According to DFT-PBEsol, CdHg2Zn2Te5 (space group Imm2) ([100] axis strained uniaxially by +1.5%) (remark: without LO-TO splitting) has a top optical phonon of 175 cm-1.